Relaxed structures from a DFT study of these cases:
- an O vacancy with 2 N in place of 2 O beside it near the interface of amorphous HfO2 on amorphous In2O3
- an O vacancy near the interface of amorphous HfO2 on amorphous In2O3

They can include metastable forms and reference structures, such as a clean host or a free molecule. Learned potentials proposed many of the starting structures, and made any amorphous part.

A periodic cell (Hf40In52N2O155, charge +1, net moment 1 μB), relaxed in r2SCAN:
249
Lattice="11 0 0 0 11 0 0 0 26.2338" pbc="T T T"
O 9.498 7.167 0.206
Hf 7.674 8.176 0.181
O 5.798 9.463 0.246
Hf 5.721 5.43 0.332
O 10.998 4.606 0.381
In 1.853 5.701 0.441
O 3.99 6.393 0.444
In 9.789 0.276 0.62
O 1.015 0.837 0.562
O 7.679 0.948 0.726
O 2.687 3.696 0.974
O 2.76 9.676 1.09
In 4.253 8.247 1.335
In 5.684 0.337 1.405
In 0.725 2.939 1.429
O 3.73 1.277 1.591
O 6.587 7.092 1.58
O 8.645 9.389 1.603
In 10.732 8.297 1.842
O 9.861 2.017 1.917
O 1.541 7.186 1.992
In 7.869 2.87 2.063
O 5.586 4.561 2.111
In 2.087 0.137 2.462
O 6.067 1.982 2.674
In 4.183 3.042 2.711
O 0.937 4.686 2.924
O 0.203 10.109 3.025
O 8.166 4.673 3.184
O 5.613 10.142 3.212
O 1.299 1.922 3.297
O 4.309 7.406 3.321
In 7.51 9.215 3.299
In 6.309 6 3.469
In 10.105 5.331 3.619
In 2.353 6.363 3.71
O 9.981 7.441 3.666
In 10.237 1.443 3.97
O 8.205 1.972 4.103
O 3.482 4.474 4.155
O 7.086 7.622 4.458
O 2.668 10.509 4.486
In 6.313 0.9 4.622
O 4.321 1.955 4.67
In 1.579 3.54 4.66
In 4.246 8.978 4.804
O 10.394 3.416 4.916
O 7.907 10.408 4.944
In 0.774 9.52 4.999
O 2.249 7.975 5.17
In 8.115 3.68 5.351
O 6.31 5.016 5.415
O 1.269 5.543 5.526
In 8.871 7.538 5.577
O 10.713 0.415 5.702
O 9.179 5.515 5.685
In 4.759 3.633 5.864
In 3.211 0.786 6.145
O 5.09 10.594 6.133
O 6.672 2.375 6.278
O 1.854 2.489 6.441
O 10.342 8.813 6.45
O 4.575 7.831 6.63
In 8.993 10.508 6.682
In 10.755 4.772 6.849
In 2.612 6.65 6.89
O 4.101 5.109 7.24
In 5.945 6.257 7.224
O 7.541 7.827 7.172
O 4.211 2.227 7.53
In 0.338 1.53 7.558
O 1.893 10.811 7.613
O 9.8 3.056 7.689
In 5.701 9.283 7.843
In 6.05 1.354 8.009
O 1.475 4.883 8.118
O 7.419 10.701 8.123
O 10.14 0.021 8.424
O 1.553 7.585 8.398
O 9.812 5.907 8.518
In 0.442 9.298 8.531
In 2.932 3.526 8.557
O 7.188 5.061 8.639
In 8.182 7.167 9.075
O 5.939 7.612 9.126
O 4.744 10.825 9.062
O 1.508 2.03 9.396
In 9.016 3.954 9.418
In 2.726 0.239 9.6
In 0.644 6.07 9.568
O 9.644 8.705 9.647
O 6.478 2.158 9.872
In 8.662 10.718 10.013
O 4.044 4.216 10.123
In 6.064 4.235 10.219
O 1.448 9.812 10.411
O 10.706 4.421 10.591
O 9.371 1.686 10.698
In 5.54 0.643 11.041
O 6.704 9.879 10.956
In 0.344 2.489 11.147
O 7.969 7.226 11.196
In 5.706 7.837 11.197
O 7.931 4.118 11.299
O 3.622 7.264 11.276
O 3.556 1.001 11.399
O 0.654 6.935 11.429
In 9.843 8.106 11.721
O 5.807 5.723 11.75
O 1.964 4.001 11.919
In 2.084 8.479 11.884
In 3.719 5.267 11.961
O 9.116 10.097 12.076
In 8.302 2.377 12.443
In 0.27 5.149 12.728
In 7.745 5.727 12.701
O 6.729 0.987 12.758
O 0.853 1.326 12.908
In 2.922 2.278 12.956
O 10.152 3.393 13.052
O 4.509 3.587 13.178
In 7.262 10.008 13.161
O 9.623 6.603 13.289
O 5.905 8.464 13.261
O 0.329 8.909 13.276
O 3.197 8.95 13.598
In 10.383 10.742 13.595
O 7.199 3.427 14.127
O 4.083 6.042 14.213
O 9.096 1.246 14.272
O 1.012 6.409 14.336
O 3.443 0.963 14.525
O 1.468 3.871 14.457
O 6.849 5.926 14.564
Hf 0.124 2.48 14.702
Hf 5.388 4.338 14.793
Hf 4.587 8.056 14.82
O 9.001 9.163 14.757
In 2.152 10.256 14.792
Hf 10.581 7.652 14.956
O 0.502 0.451 15.362
Hf 2.433 5.506 15.468
Hf 7.759 2.209 15.568
N 6.818 0.233 15.756
O 9.594 3.264 15.779
O 1.084 8.711 15.88
O 3.58 3.917 15.983
O 6.313 8.313 15.963
Hf 4.668 0.744 16.108
O 9.412 6.14 16.052
O 3.795 9.735 16.115
O 5.761 2.673 16.167
O 3.345 7.19 16.32
Hf 7.318 6.682 16.378
Hf 8.168 9.796 16.558
O 0.893 2.485 16.716
O 5.738 5.376 16.721
N 6.326 10.846 17.128
O 10.012 10.236 17.248
Hf 9.393 4.536 17.291
O 1.627 5.165 17.293
O 8.506 8.066 17.448
O 3.429 1.235 17.548
O 7.912 3.064 17.502
Hf 2.388 8.467 17.52
Hf 0.327 0.724 17.59
Hf 2.526 3.267 17.646
Hf 6.199 3.974 18.016
O 0.543 7.552 18.065
O 7.745 5.537 18.207
O 1.598 10.298 18.2
O 4.388 3.358 18.597
O 10.596 4.487 18.805
Hf 10.009 8.686 18.871
O 8.203 10.231 18.901
O 10.025 1.592 18.96
Hf 6.208 9.991 18.998
O 1.507 1.775 19.096
O 3.773 9.363 19.109
O 2.917 6.869 19.152
O 6.026 7.988 19.235
Hf 1.105 5.935 19.307
Hf 2.99 0.344 19.468
O 2.171 4.121 19.593
O 5.043 0.414 19.767
O 9.054 7.298 19.917
O 6.104 4.548 20.046
Hf 7.161 6.511 20.136
Hf 0.188 3.008 20.16
O 10.43 10.068 20.288
Hf 8.855 0.619 20.36
Hf 4.06 7.811 20.419
O 7.212 1.907 20.629
Hf 4.087 3.71 20.554
O 0.441 7.586 20.565
O 3.501 1.851 20.971
O 0.262 5.014 21.15
O 6.948 10.314 21.081
O 8.431 5.221 21.248
O 1.943 10.791 21.193
O 9.561 2.55 21.304
O 5.453 6.743 21.354
Hf 5.652 0.917 21.648
Hf 0.802 9.212 21.728
Hf 7.447 3.601 21.819
Hf 9.867 6.622 21.827
O 3.179 4.843 21.927
O 2.776 8.154 21.903
O 1.047 2.576 21.992
O 7.759 7.66 21.975
O 5.368 2.957 22.168
O 9.185 0.225 22.331
O 9.969 8.622 22.622
O 4.228 10.968 22.703
Hf 2.436 1.14 22.82
Hf 7.976 9.627 22.846
Hf 1.282 4.516 22.986
O 6.415 4.899 23.14
O 0.676 6.57 23.114
Hf 10.166 1.865 23.267
Hf 6.403 6.902 23.321
O 8.155 2.867 23.512
O 6.739 0.421 23.555
Hf 4.403 4.484 23.607
O 6.099 8.923 23.597
O 0.724 0.653 23.736
O 2.962 2.901 23.794
O 4.481 6.54 23.804
O 1.157 9.116 23.775
O 9.256 6.341 23.863
Hf 2.581 7.392 23.914
O 10.707 3.75 23.964
O 2.473 5.303 24.474
Hf 4.976 10.355 24.533
Hf 10.442 7.953 24.651
O 3.074 0.486 24.836
O 8.529 9.063 24.758
O 3.495 8.957 24.885
O 9.311 1.225 25.025
Hf 7.375 1.858 25.112
O 6.858 6.622 25.318
In 9.389 4.853 25.353
O 4.995 3.902 25.451
O 5.433 1.157 25.607
O 1.269 7.434 25.551
Hf 1.752 10.118 25.57
In 3.524 2.282 25.871
O 7.747 3.751 26.217
O 10.833 9.524 26.193

A periodic cell (Hf40In52N2O155), relaxed in r2SCAN:
249
Lattice="11 0 0 0 11 0 0 0 26.2338" pbc="T T T"
O 7.769 3.732 0.019
O 10.872 9.492 0.029
O 9.519 7.106 0.229
Hf 7.705 8.166 0.197
Hf 5.675 5.4 0.326
O 5.872 9.465 0.255
O 0.019 4.581 0.422
In 1.854 5.693 0.528
O 3.971 6.39 0.527
In 9.85 0.251 0.621
O 1.099 0.801 0.588
O 7.74 0.894 0.781
O 2.731 3.661 1.013
O 2.838 9.622 1.166
In 5.731 0.323 1.406
In 0.777 2.916 1.448
In 4.382 8.232 1.403
O 3.779 1.242 1.617
O 6.56 7.181 1.677
O 8.691 9.315 1.663
O 9.928 1.982 1.905
In 10.728 8.285 1.896
In 7.93 2.839 2.062
O 5.602 4.559 2.124
O 1.504 7.181 2.084
In 2.145 0.114 2.479
O 6.105 1.979 2.676
In 4.198 3.029 2.713
O 1.022 4.688 2.937
O 8.256 4.66 3.11
O 0.227 10.127 3.079
O 5.64 10.093 3.209
O 1.383 1.904 3.315
In 7.495 9.078 3.309
O 4.286 7.404 3.38
In 6.478 5.895 3.471
In 10.168 5.281 3.645
O 10 7.4 3.725
In 2.377 6.362 3.775
In 10.305 1.364 3.916
O 8.267 1.909 4.094
O 3.514 4.445 4.2
O 7.135 7.521 4.541
O 2.71 10.473 4.496
In 6.364 0.86 4.566
O 4.35 1.916 4.654
In 1.586 3.54 4.696
O 10.439 3.351 4.793
In 4.26 8.952 4.827
O 7.929 10.332 4.913
In 0.827 9.509 5.039
O 2.263 7.958 5.271
O 6.423 4.917 5.412
In 8.301 3.516 5.49
O 1.272 5.52 5.578
In 8.958 7.457 5.641
O 10.748 0.394 5.689
O 9.239 5.428 5.704
In 4.821 3.608 5.829
In 3.229 0.771 6.122
O 5.138 10.589 6.131
O 6.707 2.3 6.227
O 1.862 2.478 6.472
O 10.395 8.799 6.463
O 4.643 7.804 6.601
In 9.032 10.475 6.631
In 10.762 4.843 7.034
In 2.642 6.62 6.982
In 6.034 6.228 7.121
O 4.194 5.082 7.248
O 7.606 7.785 7.206
O 9.643 2.991 7.42
In 0.349 1.486 7.536
O 4.239 2.204 7.468
O 1.914 10.769 7.557
In 5.782 9.219 7.81
In 6.028 1.234 7.866
O 7.455 10.663 8.034
O 1.582 4.914 8.131
O 10.131 6.375 8.331
O 10.177 10.975 8.381
In 2.936 3.454 8.495
O 7.288 5.012 8.567
O 1.749 7.571 8.593
In 0.387 9.113 8.556
O 5.909 7.505 9.036
O 4.759 10.787 8.982
In 8.301 7.029 9.08
In 8.715 3.38 9.328
O 1.522 2.003 9.369
In 2.702 0.174 9.54
O 6.612 2.211 9.635
In 0.746 5.935 9.743
O 9.58 8.732 9.682
O 10.477 4.227 9.935
In 8.712 10.712 9.953
In 6.013 4.308 10.113
O 4.024 3.954 10.16
O 1.381 9.831 10.398
O 9.303 1.707 10.62
O 6.793 9.924 10.758
In 5.637 0.673 10.872
In 5.644 7.767 11.034
In 0.356 2.77 11.1
O 7.81 4.117 11.248
O 7.895 7.16 11.164
O 3.652 0.837 11.309
O 3.552 7.271 11.373
O 1.619 4.647 11.491
O 0.463 7.052 11.478
O 5.689 5.701 11.662
In 9.689 8.152 11.787
In 3.61 5.181 11.902
In 1.98 8.513 11.875
O 9.145 10.213 12.022
In 8.237 2.472 12.421
O 6.691 0.994 12.689
O 1.047 1.627 12.771
O 10.19 3.61 12.845
In 7.616 5.675 12.757
In 7.234 9.99 12.947
In 3.117 1.97 12.956
In 0.192 5.429 12.979
O 5.816 8.533 12.953
O 4.463 3.474 13.067
O 9.421 6.698 13.389
O 0.128 8.922 13.358
O 3.111 8.924 13.586
In 10.246 10.787 13.702
O 9.222 1.581 14.027
O 7.244 3.613 14.107
O 3.809 5.78 14.053
O 1.467 4.032 14.247
O 6.362 6.115 14.417
Hf 4.577 7.685 14.351
O 3.788 0.826 14.538
Hf 0.132 2.623 14.573
O 8.618 9.47 14.623
Hf 5.317 4.208 14.765
In 2.28 10.337 14.81
O 0.669 6.387 14.853
O 0.612 0.56 15.12
Hf 10.406 7.912 15.155
Hf 2.365 5.454 15.546
O 5.837 8.363 15.647
Hf 8.074 2.376 15.724
O 9.67 3.723 15.668
O 1.088 8.876 15.767
O 3.519 3.765 15.929
O 5.94 2.613 16.148
O 8.993 6.52 16.117
O 3.279 7.227 16.121
Hf 4.737 0.72 16.372
Hf 6.964 6.913 16.387
N 9.207 0.864 16.495
O 3.536 10.006 16.515
O 0.873 2.534 16.589
O 5.64 5.34 16.646
Hf 8.24 10.101 16.583
O 9.884 8.936 16.959
N 6.389 10.911 17.149
Hf 9.338 4.883 17.297
Hf 2.325 8.566 17.319
O 1.795 5.126 17.439
Hf 0.03 0.908 17.453
O 8.043 3.347 17.543
O 3.481 1.304 17.739
Hf 2.498 3.171 17.716
O 7.394 8.411 17.653
Hf 6.213 4.07 18.026
O 0.74 7.439 18.134
O 1.127 10.298 18.137
O 7.576 5.73 18.216
O 4.365 3.543 18.539
O 10.588 4.571 18.779
O 8.556 10.275 18.845
Hf 6.516 9.812 18.93
O 1.378 1.732 19.003
Hf 10.257 8.723 18.986
O 9.966 1.668 19.067
O 3.062 9.015 19.248
Hf 2.755 0.155 19.378
Hf 1.223 5.885 19.392
O 5.762 8.027 19.505
O 2.054 3.935 19.677
O 3.218 6.182 19.697
O 4.844 10.851 19.693
O 9.092 7.338 19.837
O 6.095 4.619 20.033
Hf 0.138 3.026 20.159
Hf 7.135 6.568 20.159
Hf 8.862 0.636 20.447
O 7.144 1.935 20.528
Hf 4.027 3.893 20.499
O 10.511 10.09 20.461
O 0.493 7.604 20.62
Hf 4.006 7.71 20.561
O 3.587 1.831 20.707
O 7.075 10.405 21.012
O 0.231 5.035 21.195
Hf 5.455 0.956 21.251
O 8.374 5.252 21.262
O 2.01 10.796 21.275
O 9.507 2.584 21.367
O 5.484 6.653 21.517
Hf 7.41 3.585 21.822
Hf 9.852 6.643 21.834
Hf 0.86 9.206 21.842
O 1.038 2.574 22.011
O 5.294 3.013 22.038
O 3.107 4.8 22.043
O 7.795 7.684 21.952
O 2.785 8.132 22.102
O 9.198 0.239 22.412
O 4.405 0.158 22.736
O 10.004 8.61 22.681
Hf 2.454 1.159 22.833
Hf 7.988 9.641 22.898
Hf 1.249 4.533 23.045
O 6.453 4.807 23.248
O 0.622 6.554 23.222
Hf 10.183 1.869 23.294
Hf 6.503 6.832 23.351
O 8.085 2.748 23.492
Hf 4.417 4.439 23.617
O 6.098 8.846 23.572
O 0.759 0.642 23.718
O 6.944 0.193 23.883
O 2.977 2.865 23.857
O 9.168 6.333 23.86
O 4.556 6.461 23.948
O 1.175 9.088 23.885
O 10.659 3.758 24.003
Hf 2.651 7.349 24.037
O 2.456 5.272 24.548
Hf 5.058 10.351 24.524
Hf 10.473 7.909 24.683
O 3.102 0.413 24.834
O 8.577 9.01 24.794
O 3.572 8.92 24.952
O 9.409 1.288 25.098
Hf 7.423 1.783 25.139
In 9.381 4.869 25.412
O 6.876 6.596 25.411
O 4.965 3.88 25.494
O 5.444 1.17 25.64
O 1.307 7.43 25.64
Hf 1.829 10.046 25.646
In 3.531 2.225 25.889

A periodic cell (Hf40In52N2O155, charge +3, net moment 1 μB), relaxed in r2SCAN:
249
Lattice="11 0 0 0 11 0 0 0 26.2338" pbc="T T T"
Hf 7.683 8.269 0.136
O 9.51 7.217 0.184
O 5.872 9.566 0.187
Hf 5.604 5.569 0.3
O 10.988 4.679 0.433
In 1.831 5.776 0.513
O 3.92 6.546 0.508
In 9.829 0.317 0.636
O 1.073 0.893 0.574
O 7.722 1.002 0.752
O 2.712 3.755 0.995
O 2.816 9.718 1.129
In 5.731 0.414 1.36
In 0.759 2.987 1.417
In 4.385 8.375 1.422
O 3.787 1.335 1.565
O 6.512 7.296 1.614
O 8.669 9.422 1.6
In 10.717 8.366 1.844
O 9.905 2.066 1.914
In 7.911 2.911 2.05
O 5.597 4.659 2.066
O 1.478 7.244 2.064
In 2.133 0.192 2.46
O 6.096 2.051 2.673
In 4.215 3.111 2.682
O 0.974 4.738 2.934
O 0.206 10.194 3.027
O 5.587 10.146 3.131
O 8.187 4.715 3.166
In 7.471 9.198 3.248
O 1.347 1.97 3.293
O 4.302 7.437 3.379
In 6.326 6.034 3.454
In 10.128 5.376 3.585
In 2.369 6.418 3.731
O 9.947 7.483 3.654
In 10.281 1.48 3.941
O 8.242 2 4.101
O 3.521 4.506 4.155
O 7.064 7.647 4.47
O 2.683 10.547 4.483
In 6.339 0.936 4.597
In 1.613 3.584 4.649
O 4.355 1.974 4.654
In 4.24 9.007 4.828
O 10.428 3.455 4.902
O 7.888 10.415 4.896
In 0.786 9.564 4.976
O 2.245 8.028 5.207
In 8.153 3.704 5.344
O 6.343 5.032 5.4
O 1.317 5.577 5.539
In 8.873 7.569 5.547
O 10.724 0.457 5.681
O 9.204 5.55 5.667
In 4.797 3.653 5.838
In 3.239 0.821 6.125
O 5.104 10.604 6.119
O 6.709 2.385 6.283
O 1.891 2.532 6.433
O 10.343 8.857 6.411
In 8.995 10.547 6.619
O 4.576 7.856 6.65
In 10.778 4.816 6.829
In 2.631 6.685 6.904
O 7.55 7.857 7.142
O 4.118 5.13 7.214
In 5.961 6.287 7.187
In 0.353 1.566 7.507
O 4.244 2.25 7.508
O 1.909 10.841 7.584
O 9.821 3.091 7.654
In 5.707 9.314 7.842
In 6.064 1.389 8.028
O 1.468 4.904 8.134
O 7.434 10.74 8.082
O 10.156 0.057 8.365
O 1.554 7.599 8.404
In 2.952 3.562 8.491
O 9.827 5.913 8.51
In 0.46 9.324 8.476
O 7.186 5.068 8.586
In 8.197 7.183 9.028
O 5.971 7.643 9.106
O 4.754 10.86 9.063
O 1.531 2.064 9.338
In 9.022 3.974 9.38
O 9.666 8.71 9.544
In 2.733 0.269 9.578
In 0.651 6.09 9.586
O 6.469 2.155 9.918
In 8.69 10.781 9.912
O 4.032 4.22 10.088
In 6.048 4.265 10.167
O 1.466 9.829 10.374
O 9.39 1.801 10.603
O 10.655 4.489 10.638
O 6.705 9.918 10.916
In 0.388 2.586 11.037
In 5.492 0.663 11.1
O 8.01 7.263 11.148
O 7.917 4.165 11.228
O 3.659 7.279 11.196
In 5.733 7.858 11.18
O 3.493 1 11.428
O 0.686 6.977 11.448
In 9.893 8.148 11.615
O 5.822 5.756 11.688
In 2.17 8.51 11.836
O 1.936 4.087 11.896
In 3.738 5.288 11.929
O 9.23 10.147 11.869
In 8.251 2.432 12.34
In 7.783 5.757 12.632
O 6.696 0.949 12.826
O 0.781 1.506 12.838
In 0.275 5.204 12.787
In 2.854 2.349 12.992
In 7.393 9.98 13.011
O 4.514 3.559 13.053
O 9.992 3.621 13.243
O 0.48 9.072 13.208
O 9.616 6.743 13.291
O 6.007 8.46 13.279
In 10.437 10.859 13.419
O 3.299 8.812 13.619
O 9.068 1.311 13.943
O 7.234 3.37 14.1
O 4.076 5.987 14.199
O 1.475 3.811 14.447
O 6.806 5.864 14.433
O 3.423 0.935 14.489
O 0.953 6.384 14.461
O 9.032 9.435 14.485
Hf 10.992 2.529 14.655
Hf 5.399 4.218 14.724
In 2.21 10.216 14.673
Hf 4.731 7.916 14.835
Hf 10.632 7.856 14.815
O 0.6 0.535 15.273
Hf 7.647 1.96 15.419
Hf 2.453 5.474 15.509
O 1.102 8.822 15.809
N 6.79 10.974 15.799
O 5.673 2.437 15.886
O 3.55 3.833 15.947
O 9.166 4.842 16.05
Hf 4.616 0.709 16.063
O 6.573 8.055 16.061
O 3.934 9.682 16.083
O 9.547 1.919 16.2
Hf 7.657 6.221 16.235
O 3.393 7.165 16.334
O 9.268 7.591 16.335
Hf 8.148 9.387 16.402
O 5.848 5.159 16.563
O 0.613 2.792 16.787
N 6.466 10.748 17.101
O 9.85 10.193 17.329
Hf 0.134 0.745 17.402
Hf 9.617 3.576 17.437
O 1.779 5.16 17.391
Hf 2.394 8.565 17.396
O 7.676 2.858 17.472
O 3.479 1.241 17.559
Hf 2.531 3.224 17.668
O 1.547 10.4 17.954
Hf 6.24 4.055 18.122
O 0.77 7.556 18.108
O 7.566 5.676 18.277
O 8.098 8.896 18.478
O 4.385 3.484 18.562
O 9.923 1.767 18.913
O 10.614 4.471 18.907
Hf 10.138 8.632 18.904
O 1.414 1.705 18.971
Hf 6.372 9.774 19.006
O 3.281 9.124 19.218
Hf 1.162 5.897 19.328
Hf 2.884 0.237 19.418
O 5.761 7.975 19.363
O 2.119 3.961 19.647
O 3.124 6.299 19.601
O 4.958 0.02 19.793
O 9.235 7.121 19.88
O 6.087 4.594 20.138
Hf 7.215 6.56 20.118
Hf 0.284 3.014 20.192
O 10.302 10.119 20.192
Hf 8.929 0.791 20.489
Hf 4.05 3.808 20.54
O 7.193 1.975 20.6
O 0.522 7.656 20.576
Hf 4.005 7.686 20.556
O 3.588 1.838 20.823
O 7.293 10.406 20.751
O 0.313 5.053 21.219
O 1.857 10.87 21.194
O 9.623 2.552 21.344
O 8.366 5.282 21.337
Hf 5.593 0.949 21.517
O 5.532 6.746 21.482
Hf 9.914 6.637 21.83
Hf 0.871 9.222 21.798
Hf 7.378 3.649 21.864
O 7.819 7.78 21.891
O 3.172 4.853 22.009
O 1.094 2.618 22.056
O 2.768 8.175 22.06
O 5.323 2.966 22.156
O 9.283 0.268 22.384
O 10.03 8.658 22.618
O 4.22 0.003 22.658
Hf 2.468 1.188 22.844
Hf 8.031 9.663 22.823
Hf 1.3 4.572 23.057
O 0.637 6.602 23.224
O 6.728 0.399 23.338
Hf 10.228 1.916 23.335
O 6.436 4.862 23.256
Hf 6.551 6.887 23.313
O 8.187 2.847 23.483
Hf 4.419 4.516 23.64
O 6.175 8.912 23.581
O 0.791 0.702 23.809
O 2.975 2.934 23.847
O 9.148 6.419 23.838
O 1.188 9.157 23.831
O 4.592 6.547 23.94
O 10.709 3.805 24.023
Hf 2.661 7.428 24.03
O 2.502 5.349 24.54
Hf 5.041 10.402 24.463
Hf 10.484 7.999 24.656
O 8.58 9.143 24.73
O 3.145 0.517 24.843
O 3.561 9.018 24.907
O 9.344 1.246 25.047
Hf 7.437 1.948 25.13
In 9.397 4.966 25.378
O 6.902 6.656 25.382
O 5.52 1.205 25.521
O 4.986 3.959 25.514
O 1.298 7.503 25.609
Hf 1.81 10.167 25.598
In 3.548 2.324 25.875
O 7.839 3.731 26.194
O 10.87 9.579 26.213

A periodic cell (Hf40In52N2O155, charge +4), relaxed in r2SCAN:
249
Lattice="11 0 0 0 11 0 0 0 26.2338" pbc="T T T"
O 10.842 9.515 0.016
O 9.489 7.182 0.24
Hf 7.673 8.198 0.194
O 5.854 9.491 0.172
Hf 5.596 5.474 0.327
O 10.967 4.608 0.43
In 9.795 0.263 0.624
O 1.052 0.814 0.558
In 1.819 5.715 0.554
O 3.924 6.445 0.611
O 7.7 0.907 0.686
O 2.692 3.67 0.975
O 2.859 9.636 1.191
In 5.72 0.314 1.363
In 0.741 2.916 1.396
In 4.448 8.292 1.518
O 3.782 1.269 1.592
O 6.504 7.207 1.649
O 8.638 9.379 1.657
O 9.858 2.006 1.914
In 10.694 8.321 1.887
In 7.877 2.91 2.046
O 5.684 4.509 2.072
O 1.473 7.224 2.075
In 2.133 0.146 2.478
O 6.154 1.885 2.702
In 4.266 3.02 2.684
O 1.03 4.723 2.909
O 8.256 4.77 2.969
O 5.483 9.912 3.035
O 0.219 10.157 3.041
O 1.333 1.931 3.271
In 7.427 9.153 3.293
In 6.446 5.926 3.449
In 10.147 5.311 3.536
O 4.327 7.32 3.454
In 2.398 6.393 3.722
O 10.018 7.428 3.703
In 10.272 1.487 3.938
O 3.59 4.422 4.139
O 8.258 2.111 4.199
O 7.11 7.568 4.501
O 2.701 10.559 4.504
In 1.678 3.546 4.604
In 6.426 0.985 4.705
O 4.459 1.942 4.701
In 4.252 8.987 4.801
O 10.521 3.465 4.878
O 7.905 10.436 4.878
In 0.813 9.56 4.981
O 2.272 8.038 5.212
O 6.456 4.943 5.409
O 1.464 5.557 5.537
In 8.942 7.544 5.547
In 8.295 3.619 5.648
O 10.718 0.467 5.677
O 9.254 5.523 5.665
In 4.859 3.64 5.852
In 3.315 0.799 6.148
O 5.149 10.564 6.09
O 1.965 2.528 6.416
O 10.377 8.87 6.426
O 6.79 2.331 6.469
In 9.009 10.535 6.632
O 4.631 7.856 6.651
In 10.901 4.886 6.77
In 2.721 6.722 6.895
In 6.047 6.311 7.086
O 7.603 7.902 7.125
O 4.19 5.142 7.196
In 0.402 1.576 7.45
O 9.805 3.159 7.505
O 4.311 2.235 7.554
O 1.964 10.846 7.59
In 5.735 9.35 7.823
O 7.481 10.76 8.127
In 6.103 1.417 8.244
O 1.503 4.906 8.15
O 10.207 0.098 8.352
In 3.028 3.6 8.448
O 1.626 7.63 8.394
O 7.216 5.109 8.507
O 9.896 6.004 8.465
In 0.524 9.361 8.462
In 8.234 7.259 9.023
O 6.045 7.725 9.122
O 4.818 10.859 9.112
In 9.111 4.108 9.242
O 1.621 2.082 9.263
O 9.732 8.748 9.521
In 2.82 0.293 9.583
In 0.721 6.143 9.575
In 8.753 10.837 9.914
O 4.091 4.252 10.067
In 6.107 4.345 10.147
O 6.526 2.186 10.183
O 9.504 1.919 10.437
O 1.508 9.881 10.385
O 10.704 4.533 10.604
In 0.537 2.665 10.918
O 6.769 10.11 11.018
O 8.043 4.455 11.054
O 3.671 7.302 11.153
O 8.022 7.413 11.155
In 5.724 7.889 11.161
In 5.512 0.742 11.402
O 0.746 7.023 11.446
O 3.506 1.073 11.46
In 9.973 8.18 11.579
O 5.854 5.785 11.698
In 2.224 8.565 11.84
O 9.321 10.155 11.844
O 1.95 4.176 11.882
In 3.769 5.32 11.903
In 8.564 2.783 12.105
In 7.813 5.907 12.633
O 0.751 1.653 12.787
In 0.325 5.293 12.797
In 2.785 2.437 13.035
O 4.463 3.592 13.048
In 7.515 9.812 13.014
O 6.066 8.355 13.243
O 9.947 3.858 13.343
O 9.655 6.891 13.299
O 0.574 9.122 13.283
In 10.546 10.911 13.345
O 6.462 0.602 13.422
O 9.136 1.39 13.547
O 3.356 8.853 13.588
O 7.146 3.384 13.663
O 4.11 6.028 14.197
O 3.3 0.977 14.448
O 6.894 5.864 14.448
O 1.435 3.854 14.464
O 0.971 6.45 14.477
Hf 5.456 4.314 14.641
O 9.072 9.562 14.552
Hf 10.915 2.585 14.659
Hf 7.503 1.788 14.776
Hf 4.769 8.007 14.844
In 2.249 10.172 14.752
Hf 10.679 7.933 14.88
O 0.538 0.541 15.246
Hf 2.486 5.519 15.485
O 5.804 2.521 15.723
Hf 4.582 0.869 15.938
O 9.215 2.018 15.942
O 3.545 3.846 15.933
O 1.204 8.796 15.92
O 4.194 9.817 15.889
N 6.894 0.1 16.063
O 6.6 8.142 16.062
O 9.022 4.822 16.196
Hf 7.628 6.236 16.304
O 3.409 7.26 16.327
O 9.242 7.62 16.345
O 5.828 5.155 16.516
Hf 8.194 9.397 16.497
O 0.496 2.696 16.745
N 6.273 10.776 17.085
O 1.716 5.199 17.323
O 9.978 10.113 17.329
Hf 0.245 0.649 17.403
O 3.363 1.277 17.385
Hf 9.415 3.395 17.457
Hf 2.464 3.281 17.613
Hf 2.358 8.37 17.637
O 7.609 2.879 18.059
O 0.557 7.547 18.105
O 1.613 10.297 18.077
Hf 6.156 4.116 18.171
O 7.368 5.814 18.333
O 4.306 3.435 18.581
O 8.062 9.279 18.587
O 9.961 1.624 18.833
O 10.551 4.389 18.828
O 1.474 1.748 18.941
Hf 10.081 8.678 19.039
O 3.718 9.289 19.104
Hf 6.167 9.758 19.079
Hf 0.971 5.893 19.303
O 2.831 6.802 19.261
Hf 2.982 0.312 19.365
O 5.802 7.907 19.441
O 2.101 4.09 19.61
O 5.058 0.355 19.672
O 9.086 7.184 19.9
Hf 0.271 2.986 20.134
O 5.977 4.578 20.204
Hf 7.119 6.497 20.233
O 10.294 10.176 20.311
Hf 8.838 0.748 20.448
Hf 3.999 3.733 20.574
O 0.392 7.745 20.619
Hf 3.944 7.746 20.554
O 7.184 1.959 20.747
O 3.513 1.814 20.892
O 7.084 10.352 20.86
O 1.99 10.753 21.041
O 0.232 5.072 21.167
O 9.662 2.441 21.268
O 8.368 5.218 21.349
O 5.373 6.74 21.52
Hf 5.601 0.933 21.576
Hf 7.31 3.654 21.924
Hf 9.847 6.66 21.865
Hf 0.788 9.361 21.893
O 1.125 2.659 21.977
O 3.14 4.884 21.963
O 7.747 7.687 21.99
O 2.699 8.192 22.036
O 5.261 2.936 22.216
O 9.074 0.263 22.36
O 4.205 10.945 22.65
Hf 2.451 1.139 22.738
O 9.944 8.661 22.686
Hf 7.959 9.622 22.873
Hf 1.244 4.543 23.012
O 0.644 0.427 23.202
Hf 10.177 1.836 23.246
O 0.607 6.569 23.203
O 6.358 4.867 23.269
Hf 6.395 6.891 23.385
O 6.69 0.388 23.469
O 8.177 2.821 23.482
O 6.073 8.913 23.559
Hf 4.336 4.467 23.666
O 2.922 2.862 23.821
O 9.186 6.344 23.895
O 1.141 9.077 23.9
O 10.709 3.695 23.993
O 4.487 6.509 23.985
Hf 2.568 7.368 24.003
O 2.432 5.282 24.518
Hf 4.951 10.345 24.497
Hf 10.431 7.936 24.702
O 2.956 0.434 24.786
O 8.504 9.079 24.776
O 3.521 8.932 24.926
O 9.363 1.166 24.992
Hf 7.401 1.81 25.087
In 9.38 4.82 25.355
O 6.84 6.621 25.4
O 4.926 3.909 25.513
O 5.412 1.147 25.556
O 1.28 7.44 25.64
Hf 1.822 9.991 25.714
In 3.482 2.226 25.862
O 7.796 3.635 26.161
